First-principles data

r2SCAN meta-GGA gives cubic NaB₁₂ (space group Fm3̄m) an E_f of 0.09 eV/atom.
r2SCAN meta-GGA gives the (101) surface of LiInPb2 (space group P4/mmm) a surface energy of 0.40 J/m².
Boltzmann equation in the hybrid HSE06 gives monoclinic MgSnVO₃F₃ (space group P2₁) (temperature: 300) (remark: without scattering by spins) an average lattice thermal conductivity at 300 K from the Boltzmann transport equation (HSE06) of 9.78 W/mK, a smallest principal value of the lattice thermal conductivity tensor at 300 K (HSE06) of 4.59 W/mK and a lattice thermal conductivity anisotropy κ_max/κ_min at 300 K (HSE06) of 3.7.
r2SCAN meta-GGA gives monoclinic Cs₂WOF₆(101̄) (space group Cc) a surface energy of 0.11 J/m².
r2SCAN meta-GGA predicts that cubic Zn₄Be₃Si₃O₁₃ (space group P4̄3n) (temperature: 300) has a largest eigenvalue of κ_lat (r2SCAN, phonon BTE, T = 300 K) of 18.93 W/mK, an isotopically pure average lattice thermal conductivity at 300 K (r2SCAN, BTE) of 19.26 W/mK, a Γ_4ph/Γ_total of heat-carrying phonons at 300 K (r2SCAN, BTE) of 4.0 %, a κ-weighted median phonon MFP (r2SCAN, BTE, 300 K) of 204.3 nm, a phononic thermal conductivity κph parallel to the crystallographic a axis at 300 K from the BTE at the r2SCAN level of 18.93 W/mK and a κ_lat,b (300 K, BTE, r2SCAN) of 18.93 W/mK.
HSE06 hybrid DFT predicts that cubic Li₄UO₂N₂ (space group Im3̄m) has an E_f of -1.65 eV/atom.
r2SCAN meta-GGA predicts that orthorhombic ZnPd₃O₇ (space group Pnma) (temperature: 300) has an isotopically pure average lattice thermal conductivity at 300 K (r2SCAN, BTE) of 28.91 W/mK, a Γ_4ph/Γ_total of heat-carrying phonons at 300 K (r2SCAN, BTE) of 9.0 % and a κ-weighted median phonon MFP (r2SCAN, BTE, 300 K) of 75.8 nm.
r2SCAN meta-GGA predicts that tetragonal Bi₂GaI₄ (space group P4̄2₁m) has an intermediate principal plasma energy normalized to the largest of 1, a planar-surface αs of 65 %, a visible light transmittance of a film 200 nm thick of 0.00 %, a localized surface plasmon resonance quality factor −ε1/ε2 at 555 nm of 0.00, a 555 nm reflectivity of 33 % and a polarization contrast in reflectance at 555 nm of 17 points.
r2SCAN meta-GGA gives tetragonal ZnC₂ (space group P4₂/mnm) a V/N of 12.3 Å³ per atom.
r2SCAN meta-GGA predicts that triclinic Al₂TiO₅ (space group P1̄) has a net spin moment of 0.00 μB per atom.
r2SCAN meta-GGA gives tetragonal Li₃MgPt₂H₁₂ (space group P4̄m2) a G-modulus of 30 GPa and a modulus of elasticity of 74 GPa.
DFT (PBEsol) gives tetragonal BaPd₂Ge₂(102) (space group I4/mmm) an E_vac − EF of 3.66 eV.
HSE06 hybrid DFT predicts that Cs4ZnSnBi2Te2 (space group C2/m) has a theoretical Eg^dir of 1.32 eV, a bandgap calculated with spin–orbit coupling (SOC) of 0.88 eV, a density of 4.89 g cm⁻³ and an energy relative to competing phases of 9 meV atom⁻¹.
r2SCAN meta-GGA predicts that tetragonal Mg₃Mo₅Rh₄ (space group P4/mmm) has a G-modulus of 84 GPa and a modulus of elasticity of 216 GPa.
Boltzmann equation in r2SCAN+rVV10 gives rhombohedral LiY₃MgAs₄ (space group R3m) a relative coherence contribution to the lattice thermal conductivity at 300 K (BTE, r2SCAN) of 2.56 % and a ⟨Γ/ω⟩ (phonon BTE, r2SCAN, 300 K) of 0.67 %.
HSE06 hybrid DFT gives tetragonal TlF (space group P4/nmm) (carriers: holes) a hole mass mh along the lowest-mass direction with the HSE06 hybrid functional of 1.59 mₑ, a largest principal hole effective mass (HSE06) of 1.84 mₑ, a density of states effective mass of holes calculated with the HSE06 hybrid functional of 5.78 mₑ, an assured DOS mass md* for holes from HSE06 of 5.78 mₑ, a valence band complexity factor Nv*K* from HSE06 of 6.0 and an assured HSE06 complexity factor for holes of 6.0.
DD-RSH-CAM with spin-orbit coupling predicts that rhombohedral PbZrTiSnO₆ (space group R3m) has a theoretical bandgap energy of 3.48 eV.
r2SCAN+rVV10 gives orthorhombic BeCoSbS₂ (space group Pca2₁) a V/N of 15.6 Å³ per atom.
Meep, on r2SCAN gives rhombohedral Bi₃Sb (space group R3m) a wire-grid polarizer extinction ratio at 193 nm of 7.3 dB and a wire-grid polarizer transmittance at 193 nm of 20 %.
r2SCAN meta-GGA gives the (11-26) surface of YAl3Ge3 (space group R-3) an E_vac − EF of 3.53 eV.
r2SCAN with spin-orbit coupling gives LiCa2AlC2 (space group Ibam) an E_inv (r2SCAN, negative for inverted bands) of 0.92 eV.
r2SCAN meta-GGA predicts that monoclinic RbCuS₄ (space group C2/c) has a net spin moment of 0.00 μB per atom.
r2SCAN meta-GGA predicts that hexagonal ZrBe₂ (space group P6₃/mmc) has a net spin moment of 0.00 μB per atom.
HSE06+D3 gives tetragonal CuInSi₂P₄ (space group I4̄2m) a theoretical bandgap energy of 1.00 eV.
HSE06 hybrid DFT gives tetragonal GeB₂Te (space group I4̄2d) (temperature: 300) a c-axis κl at T = 300 K obtained by solving the BTE at the HSE06 level of 88.43 W/mK.
r2SCAN meta-GGA predicts that trigonal Ra₄Ba₄PtHf₇O₂₄ (space group P3̄m1) has a bulk modulus of 147 GPa.
AMSET without the carriers' screening of phonons (r2SCAN's bands fitted to HSE06's, with spin-orbit coupling) gives cubic SrPb₃Se₄ (space group Pm3̄m) (temperature: 900, bands: hse06, carriers: electrons, doping: 19) an AMSET thermopower at n = 10¹⁹ cm⁻³ and T = 900 K of -224 uV/K, a maximum n-type power factor at 900 K (AMSET) of 9.2 μW/(cm K²), a maximum n-type power factor along the best axis at 900 K (AMSET) of 9.2 μW/(cm K²), an n-type power factor anisotropy at 900 K (AMSET, best-axis peak over worst-axis value at the same doping) of 1.0 and a ZT at optimal n-type doping (T = 900 K, assumed κL) of 0.47.
r2SCAN meta-GGA gives hexagonal Nb₂VMoSe₆ (space group P6₃22) a net spin moment of 0.30 μB per atom.
Boltzmann equation in PET-MAD, on a structure that the potential relaxed and DFT didn't gives La2Se3O9 (space group P-1) (temperature: 300) a mean LTC at 300 K (phonon Boltzmann equation, machine-learned force field) of 1.03 W/mK, a MLIP-BTE lattice thermal conductivity κL in the best-conducting direction at 300 K of 1.31 W/mK, a smallest principal value of the MLIP-based BTE lattice thermal conductivity tensor at 300 K of 0.85 W/mK, an anisotropy factor κ_lat(max)/κ_lat(min) at T = 300 K from the BTE with MLIP force constants of 1.53, an average isotopically pure lattice thermal conductivity at 300 K (BTE, machine-learning potential) of 1.04 W/mK and a phonon ⟨Γ/ω⟩ at 300 K (MLIP, BTE) of 4.50 %.
HSE06 hybrid DFT gives orthorhombic Mg₂CdV₂O₈ (space group Cmce) a theoretical bandgap energy of 4.62 eV.
HSE06 hybrid DFT gives hexagonal RbNbSe₂ (space group P6₃/mmc) a theoretical Eg^dir of 1.37 eV.
r2SCAN+rVV10 predicts that tetragonal Tl₂HgS₂ (space group I4/mmm) has a density of 7.44 g cm⁻³, an energy relative to competing phases of 114 meV atom⁻¹ and an atomization energy per atom of 2.56 eV/atom.